- NiHf2 (#140), (301) surface, no spin: r2SCAN meta-GGA electron work function 3.76 eV
- Li5Ti4TaNb4SiO25 (P1), no spin: r2SCAN meta-GGA calculated minimum direct band gap 2.92 eV
- Mg3ScB8 (#191): phonons alone in PBEsol, at 300 K electron λ_mfp(300 K) 14.7 nm
- Nb6C5N (#12): r2SCAN meta-GGA formation energy from the elements -0.74 eV/atom
- AgCuSiTe3 (Cc), temperature: 600, bands: hse06, carriers: electrons, doping: 19: r²SCAN's bands fitted to HSE06's (with spin-orbit coupling) band gap used in the calculation (HSE06 with spin-orbit coupling) 0.96 eV
- ZnCdSb3As (#76): r2SCAN meta-GGA formation energy from the elements -0.09 eV/atom
- CoBe3S4 (#156): r2SCAN meta-GGA bulk elastic modulus 88 GPa
- Fe5Nb4Sb4 (#215), j: 0.2, double counting: fixed, bands: r2scan, kelvin: 600: r²SCAN+DMFT at 600 K with J = 0.2 eV and a fixed double counting (remark: with mostly assumed scattering, and sensitive to the k-mesh) S²σ (paramagnetic, DMFT, T = 600 K) 12.0 μW/(cm K²), paramagnetic DMFT electronic thermal conductivity at 600 K 1.7 W/(m·K)
- Cu3CaO4 (#223): r²SCAN+U maximum local magnetic moment 0.59 μ_B, saturation magnetization 0.00 T, E(lowest non-FM order) − E(FM) -74 meV per magnetic atom
- NiAs2O6 (#162), (0001) surface: r²SCAN+U (remark: may be polar) surface formation energy 2.35 J m⁻²
- Rb2HgZn2GeTe6 (C2/c): r2SCAN meta-GGA elastic shear modulus 9 GPa, E-modulus 23 GPa
- Al2Pd2Sr (#139): r2SCAN meta-GGA magnetic moment per atom 0.00 μ_B/atom
- Be3Ru (#14): r2SCAN meta-GGA magnetic moment per atom 0.00 μ_B/atom
- As4S3 (#198): r²SCAN+rVV10 elastic shear modulus 6 GPa, E-modulus 16 GPa
- IrRe2B6 (#63): r2SCAN meta-GGA TD-DFT reflectivity R at λ = 58.4 nm 45.8 %, TD-DFT reflectivity R at λ = 30.4 nm 1.24 %, inverse absorption coefficient α⁻¹ at 58.4 nm from time-dependent density functional theory 5.4 nm, inverse absorption coefficient α⁻¹ at 30.4 nm from time-dependent density functional theory 29.2 nm
- Zr4AlSe8 (#216): Meep, on r²SCAN photomask dense-line image contrast 95.4 %, mask-induced best-focus difference between two pitches 5.7 nm
- Hf2CeO6 (#12), temperature: 300: Boltzmann equation in PET-OMat, on a structure that the potential relaxed and DFT didn't κ_C/(κ_P + κ_C) at 300 K (phonon BTE, ML potential) 7.15 %, proportion of heat-carrying phonon scattering due to 4-phonon interactions at 300 K (Peierls-Boltzmann equation, machine-learning force field) 7.0 %, phonon mean free path at 50% cumulative lattice thermal conductivity at 300 K (BTE, machine-learning potential) 23.6 nm, a-axis lattice thermal conductivity at 300 K (BTE, machine-learned potential) 4.61 W/(m·K), κ_ph,b (300 K, MLIP + BTE) 6.58 W/(m·K), c-axis lattice thermal conductivity at 300 K from the Boltzmann transport equation with a machine-learned potential 4.75 W/(m·K)
- RuReSc2 (#225), (110) surface: r2SCAN meta-GGA surface formation energy 1.30 J m⁻²
- Pt16Pd4As5Se11 (#1), (001) surface: r2SCAN meta-GGA surface formation energy 0.80 J m⁻²
- MgB2C2 (#58), temperature: 300, mass of: Mg, mass: 9.0: Boltzmann equation in PET-MAD, on a structure that the potential relaxed and DFT didn't, with Mg's mass set to 9 average lattice thermal conductivity at 300 K from the Boltzmann transport equation (machine-learned potential, mass of one element changed) 60.78 W/(m·K), largest eigenvalue of the κ_l tensor at 300 K (Peierls–Boltzmann equation, machine-learned force field, mass of one species rescaled) 102.52 W/(m·K), lattice thermal conductivity along the least conductive direction at 300 K (BTE, machine-learned potential, atomic mass of one element changed) 17.07 W/(m·K), MLIP-BTE phonon thermal conductivity anisotropy factor (highest/lowest direction) at 300 K with one element's atomic mass modified 6.01, directionally averaged lattice thermal conductivity of the isotopically pure crystal at 300 K from the Boltzmann transport equation using a machine-learned interatomic potential, with a modified mass for one element 66.71 W/(m·K), phonon ⟨Γ/ω⟩ at 300 K (MLIP, BTE, modified mass for one element) 0.69 %
- Ti2InC (P63/mmc): r²SCAN with the coupling to phonons r2SCAN Sommerfeld coefficient 2.97 mJ/(mol K²)
- Os3O6Br4 (#47): r²SCAN+rVV10 (remark: the magnetic order is undecided) magnetic moment per atom 0.07 μ_B/atom
- Ir6CaSi4 (#187): r²SCAN, at 300 K with vibrations equilibrium volume at 300 K (r2SCAN + phonons) 14.77 Å3/atom
- SnICl (Pnma): rev-vdW-DF2 volume per atom 33.3 Å3/atom
- LaN2 (#15): r2SCAN meta-GGA electrical resistivity at 300 K 24.4 micro-ohm cm
- DyCsSb2Te5 (#62): HSE06 hybrid DFT (remark: 4f levels left out) calculated electronic band gap 1.33 eV
- TaBi3O7 (#63): r²SCANh magnetic moment per atom 0.00 μ_B/atom
- BiZnSb (#92): r2SCAN meta-GGA formation energy from the elements 0.00 eV/atom
- SnTe2S8O18F6 (#2): HSE06+D3 formation energy from the elements -1.32 eV/atom
- SnLa2Se (#123): r2SCAN meta-GGA logarithmic moment ω_log of the Eliashberg spectral function at the r2SCAN level 12.4 meV, twice the first moment of the Eliashberg function α²F(ω) 21 meV²
- GeRuO4 (#65): DFT-LDA volume per atom 9.8 Å3/atom
- V3ScB8 (#191): r2SCAN meta-GGA formation energy from the elements -0.83 eV/atom